Calculated properties

## Rb2NaAlF6 (Fm-3m), on the lattice of K2NaAlF6
r²SCAN results
remark: doubtful
directional harmonic mean hole mass ⟨1/m_h*⟩⁻¹: 4.035 m0

## Hf₂Pt₂S₇Se (Cm), in the Hf₂Sn₂S₇Se lattice
r²SCAN results
remark: doubtful
directional harmonic mean hole mass ⟨1/m_h*⟩⁻¹: 1.160 m0